DFT results

PBEsol+DMFT run on Y2MnNi4P3 [P-4m2], neutral phosphorus-site vacancy (VP) (4-fold site), 40 atoms/cell finished: largest lasting moment of a d shell in the paramagnet = 3.516 μB, largest instantaneous moment of a d shell = 3.665 μB
PBEsol+DMFT run on ScMn6GaGe5 [P-6m2], neutral Ge vacancy (site 1 of 4), 39-atom cell finished: largest lasting moment of a d shell in the paramagnet = 2.433 μB, largest instantaneous moment of a d shell = 2.921 μB
PBEsol+DMFT run on Cu2TiTe3 [P21/m] finished: largest lasting moment of a d shell in the paramagnet = 0.129 μB, largest instantaneous moment of a d shell = 1.596 μB, mass enhancement of the quasiparticles = 1.142
PBEsol+DMFT run on A15 Nb3Pt [Pm-3n] finished: largest lasting moment of a d shell in the paramagnet = 0.149 μB, largest instantaneous moment of a d shell = 1.737 μB
PBEsol+DMFT run on FeAlGe [I4mm], antimony substituting for germanium (SbGe), substituted fraction x = 1/9 finished: largest lasting moment of a d shell in the paramagnet = 0.808 μB, largest instantaneous moment of a d shell = 1.801 μB
PBEsol+DMFT run on TiAu2 [I4/mmm] finished: largest lasting moment of a d shell in the paramagnet = 0.422 μB, largest instantaneous moment of a d shell = 1.686 μB
PBEsol+DMFT run on SrRuPb2O6 [P21/c] finished: largest lasting moment of a d shell in the paramagnet = 1.430 μB, largest instantaneous moment of a d shell = 2.095 μB
PBEsol+DMFT run on MgRu2Ge2 [I4/mmm], Li substituting for Mg, 1 in 5 finished: largest lasting moment of a d shell in the paramagnet = 0.088 μB, largest instantaneous moment of a d shell = 1.433 μB
PBEsol+DMFT run on Ru2CoNi [P-6m2], neutral cobalt-site vacancy (VCo), 36 atoms/cell finished: largest lasting moment of a d shell in the paramagnet = 0.471 μB, largest instantaneous moment of a d shell = 1.602 μB
PBEsol+DMFT run on L12 CrCo3 [Pm-3m] finished: largest lasting moment of a d shell in the paramagnet = 0.815 μB, largest instantaneous moment of a d shell = 2.257 μB, mass enhancement of the quasiparticles = 1.749
PBEsol+DMFT run on CoNiP [P4/nmm] finished: largest lasting moment of a d shell in the paramagnet = 0.081 μB, largest instantaneous moment of a d shell = 1.383 μB, mass enhancement of the quasiparticles = 1.310
PBEsol+DMFT run on IrCo, (010) film, about 8 Å thick ({0001} on the underlying hexagonal axes), with Pt for the outermost Co finished: largest lasting moment of a d shell in the paramagnet = 0.592 μB, largest instantaneous moment of a d shell = 1.581 μB, mass enhancement of the quasiparticles = 1.383
PBEsol+DMFT run on Mn2Ni9Sb [P4/mmm] finished: largest lasting moment of a d shell in the paramagnet = 3.406 μB, largest instantaneous moment of a d shell = 3.595 μB
PBEsol+DMFT run on MgZr3Co2 [P4/mmm], (101) facet, film thickness 8.8 Å finished: largest lasting moment of a d shell in the paramagnet = 0.492 μB, largest instantaneous moment of a d shell = 1.494 μB, mass enhancement of the quasiparticles = 1.442
PBEsol+DMFT run on Ta2FeB2 [P4/mbm] finished: largest lasting moment of a d shell in the paramagnet = 1.579 μB, largest instantaneous moment of a d shell = 2.147 μB
PBEsol+DMFT run on MgNi2Ga [P4/mmm] finished: largest lasting moment of a d shell in the paramagnet = 0.067 μB, largest instantaneous moment of a d shell = 0.918 μB, mass enhancement of the quasiparticles = 1.247
PBEsol+DMFT run on CaMnFeSi2 [I-4m2] finished: largest lasting moment of a d shell in the paramagnet = 2.285 μB, largest instantaneous moment of a d shell = 2.793 μB
PBEsol+DMFT run on ScTaFe4 [F-43m], neutral antisite tantalum on the scandium sublattice (TaSc), 24 atoms/cell finished: largest lasting moment of a d shell in the paramagnet = 0.941 μB, largest instantaneous moment of a d shell = 2.033 μB
PBEsol+DMFT run on Fe13Si3 [Pm-3m] finished: largest lasting moment of a d shell in the paramagnet = 2.207 μB, largest instantaneous moment of a d shell = 2.528 μB
PBEsol+DMFT run on Pd5PbBi [P4/mmm] finished: largest lasting moment of a d shell in the paramagnet = 0.014 μB, largest instantaneous moment of a d shell = 0.665 μB, mass enhancement of the quasiparticles = 1.025
PBEsol+DMFT run on Sr2FeO3F [I4mm], neutral Sr vacancy (next to 4 F and 5 O), 28-atom cell finished: largest lasting moment of a d shell in the paramagnet = 4.601 μB, largest instantaneous moment of a d shell = 4.642 μB
PBEsol+DMFT run on Mn3Fe2Si3 [P63/mcm] finished: largest lasting moment of a d shell in the paramagnet = 0.854 μB, largest instantaneous moment of a d shell = 2.129 μB
PBEsol+DMFT run on chromic iodide [P-31m], neutral chromium-site vacancy (VCr), 24 atoms/cell finished: largest lasting moment of a d shell in the paramagnet = 3.345 μB, largest instantaneous moment of a d shell = 3.541 μB
PBEsol+DMFT run on BaInVF6 [P3m1], neutral barium self-interstitial (Ba_i), 27 atoms/cell (remark: doubtful: the run may have ended in a false, metastable or unconverged electronic or spin state) finished: largest lasting moment of a d shell in the paramagnet = 2.951 μB, largest instantaneous moment of a d shell = 3.003 μB
PBEsol+DMFT run on RhNi3Pd2 [P4/mmm] finished: largest lasting moment of a d shell in the paramagnet = 0.560 μB, largest instantaneous moment of a d shell = 1.284 μB, mass enhancement of the quasiparticles = 1.875
PBEsol+DMFT run on L12 triiron aluminide [Pm-3m] finished: largest lasting moment of a d shell in the paramagnet = 1.682 μB, largest instantaneous moment of a d shell = 2.269 μB, mass enhancement of the quasiparticles = 4.282
PBEsol+DMFT run on Ir2Co3Ag [P3m1] finished: largest lasting moment of a d shell in the paramagnet = 0.805 μB, largest instantaneous moment of a d shell = 1.639 μB, mass enhancement of the quasiparticles = 2.064
PBEsol+DMFT run on γ-titanium monoaluminide [P4/mmm], arsenic substituting for aluminum (AsAl), doped with 12.5% arsenic finished: largest lasting moment of a d shell in the paramagnet = 0.209 μB, largest instantaneous moment of a d shell = 1.648 μB
PBEsol+DMFT run on Cu2Sb-type MnAlGe [P4/nmm] finished: largest lasting moment of a d shell in the paramagnet = 2.109 μB, largest instantaneous moment of a d shell = 2.685 μB
PBEsol+DMFT run on VMn2Zn [P4/mmm], (110) facet, film thickness 6.2 Å finished: largest lasting moment of a d shell in the paramagnet = 2.431 μB, largest instantaneous moment of a d shell = 2.947 μB
PBEsol+DMFT run on Li4MgCdCo2N4 [Pm] (remark: not the ground state) finished: largest lasting moment of a d shell in the paramagnet = 2.801 μB, largest instantaneous moment of a d shell = 2.840 μB
PBEsol+DMFT run on 2H-ScCuO2 [P63/mmc], vanadium substituting for scandium, substituted fraction x = 1/8 finished: largest lasting moment of a d shell in the paramagnet = 1.951 μB, largest instantaneous moment of a d shell = 2.145 μB